At the rev-vdW-DF2 level, the CHCHCCO/Ru(10-15) adsorption system (remark: this method missed its lab check) shows a formation energy referenced to gas-phase CH<sub>4</sub>, H<sub>2</sub>O and H<sub>2</sub> of 3.67 eV.
At the PBEsol + Landauer transport level, the Σ53 (6-41)[11-2] symmetric tilt grain boundary in rock-salt TiN (remark: the same calculation in r2SCAN missed its lab check on pure metals' clean boundaries) shows a resistance–area product (RA) of 0.980 fΩ m², a 1 − T̄ (T̄ = mean electron transmission probability) of 55.2 % and a G/A (Landauer) of 0.5631 ×10¹⁵ S/m².
At the ωB97M-V//r2SCAN+rVV10 level, the reaction O-[C3H9Si]* + Si2Cl6 → O-Si(SiCl3)Cl2* + [C3H9Si]Cl at a full inhibitor layer of (dimethylamino)trimethylsilane (bound by SiMe3(NMe2) + H* → SiC3H9* + C2H7N; 2.8 per nm²) on amorphous SiO2 with 4.1 OH per nm² (1.45 nm² cell) (remark: not checked against measurements; one patch of a glass that a learned potential made; the slab has a lower form) shows an energy of the adsorbed products relative to the separated reactants of -0.46 eV and an overall reaction energy, separated reactants to separated products of -0.07 eV.
According to r2SCAN-D4//ωB97X-D3(BJ), gaseous RuFCl⁺ (quartet, cation of: chlorofluororuthenium) has a sextet–quartet electronic energy gap, E(sextet) − E(quartet) of 0.01 eV.
According to HSE06 on r2SCAN geometries, an O atom (bonded to 2 In, 1 Ga and 1 Zn; to 2 In and 1 Ga without the defect; 3.60 Å from the defect) at interstitial H (charge +1; as a hydroxyl; nearest metals Zn at 2.4 Å, In at 2.6 Å, Ga at 2.6 Å, In at 2.7 Å and In at 2.8 Å) in amorphous oxide with a metal composition of In:Ga:Zn = 10:1:1 (remark: such values missed their lab check; a learned potential made the glass; the sign means little, as η is near 1) has a ¹⁷O NMR quadrupolar coupling parameter C_Q of 3.75 MHz.
At the RPBE//rev-vdW-DF2 level, Rh(C<sub>2</sub>H<sub>5</sub>) adsorbed on the Al/Rh termination of RhAl(110) (remark: the same calculation in rev-vdW-DF2 missed its lab check) shows a formation energy relative to Rh(s), CH<sub>4</sub>(g) and H<sub>2</sub>(g) of 2.22 eV.
According to LAK on r2SCAN geometries, an O atom (neighbours Ga at 1.85 Å (which has 4 O), In at 2.11 Å (4 O), In at 2.12 Å (5 O); 3.86 Å from the defect) at an O vacancy holding one H (charge +1; as H on metal; the missing O was bonded to 2 In and 1 Ga; nearest metals In at 2.0 Å, In at 2.2 Å, Ga at 2.9 Å, Ga at 3.1 Å and Zn at 3.2 Å) in low-density a-InGaZnO<sub>4</sub> model with ρ = 5.53 g·cm⁻³ (remark: such values missed their lab check; a learned potential made the glass) has a ¹⁷O NMR quadrupolar coupling parameter C_Q of 3.95 MHz and an asymmetry parameter η of the electric field gradient tensor of 0.44.
According to PBE0-D3(BJ), gaseous TiF4(C2H4) has a dipole moment of 1.75 D, an energy of the highest occupied molecular orbital of -8.66 eV, a theoretical HOMO–LUMO gap of 5.89 eV, an E<sub>ZPE</sub> of 163.5 kJ/mol, a S°_298 of 416 J/(mol K) and a strongest infrared absorption peak, harmonic wavenumber of 794 cm⁻¹.
At the HSE06 ΔSCF on r2SCAN+rVV10 geometries level, a surface O atom (bonded to H and Al, and to Ti of the adsorbate; 0.3 Å below the adsorbate-free surface's top heavy atom) beside intact adsorbed TiCl4 on amorphous Al2O3 with 7.2 OH per nm² (coverage 0.90 per nm²) (remark: its lab check passed, but had no case like this; one small patch, and a learned potential made the glass; the surface is metastable, as it has a lower form) shows an O 1s core-level binding energy (CLBE, from the surface's pre-adsorption vacuum level, aligned to one measured peak) of 537.34 eV and an O 1s binding energy shift relative to the substrate peak of 1.35 eV.
According to RPBE on r2SCAN geometries, Pt<sub>i</sub> in tetragonal Al1 N2 Ti1 in I4<sub>1</sub>/amd, no. 141 (atomically ordered alloy) (remark: not checked against measurements) has a Pt defect formation energy (reference: elemental bulk Pt) of 8.73 eV.
At the PBEsol on HSE06 geometries level, N<sub>i</sub> in beta-Ga<sub>2</sub>O<sub>3</sub> (charge +1, spin 1, about Cs symmetry, nucleus: Ga with 5 O at 1.91 to 2.09 Å and 1 N at 2.04 Å, 2.04 Å from the atom with the most spin, mean of 2 alike) (remark: the isotropic part lacks core polarization) shows a gallium-69 contact hyperfine constant of 104 MHz and an axial hyperfine coupling constant b of ⁶⁹Ga (with A∥ = a + 2b) of 9.97 MHz.
At the ωB97M-V//ωB97X-D3(BJ) level, the gas-phase reaction Zr(N(CH3)2)4 + cyclo[CH2SiH2CH2SiH2] → Zr(CH2SiH2CH2SiH2N(CH3)2)(N(CH3)2)3 (second reactant: a molecular model of a carbosilane ring of two Si; surface modeled: a low-k organosilicate) (remark: another of the model's groups binds in the highest saddle, which may lie too low) shows a transmission coefficient κ (Eckart tunneling, highest TS, 100 °C) of 1, a transmission coefficient κ (Eckart tunneling, highest TS, 200 °C) of 1, a transmission coefficient κ (Eckart tunneling, highest TS, 300 °C) of 1 and a transmission coefficient κ (Eckart tunneling, highest TS, 400 °C) of 1.
According to HSE06 on r2SCAN geometries, an O atom (bonded to 1 In and 3 Zn; 3.79 Å from the defect) at interstitial H (charge -1; as a hydroxyl; nearest metals Zn at 2.3 Å, Zn at 2.4 Å, In at 2.5 Å, Zn at 2.8 Å and Zn at 3.1 Å) in amorphous oxide with a metal composition of In:Ga:Zn = 1:1:2 (remark: such values missed their lab check; a learned potential made the glass; metals trap two of the electrons, and in HSE06 such forms are almost never as stable as charge +1) has a ¹⁷O NMR quadrupolar coupling parameter C_Q of 1.68 MHz.
At the RPBE//r2SCAN+rVV10 level, the reaction O-H* + GaEt3 → O-GaEt2* + C2H6 (first ligand exchange) on hydroxylated bixbyite In<sub>2</sub>O<sub>3</sub>(111) with 3.4 bridging OH/nm² (cell cross-section 1.78 nm² parallel to the surface) (remark: not checked against measurements) shows a ΔE<sub>ads</sub> before reaction (negative if bound) of 0.17 eV, a reaction energy ΔE, separated reactants → separated products of -1.05 eV, an overall reaction energy at the best site found, separated reactants to separated products of -1.19 eV, an energy of reaction from isolated reactants to adsorbed products, before any product desorbs of -0.88 eV and a desorption energy of the gas-phase product of -0.16 eV.
According to PBEsol on rescaled r2SCAN geometries, an isolated 0.67 nm thick (111) slab of cubic Ir in Fm-3m, no. 225 (3 atomic planes, ordered array of 7.8 Cl adatoms per nm² on the upper surface) has a density of states at the Fermi energy per conductor atom of 1.16 states/(eV atom).
At the B2GP-PLYP-D3(BJ)//ωB97X-D3(BJ) level, the gas-phase dissociative ionization e⁻ + SeBr → Se⁺ + Br + 2 e⁻ (remark: not checked against measurements) shows a thermochemical onset at 0 K of 11.87 eV.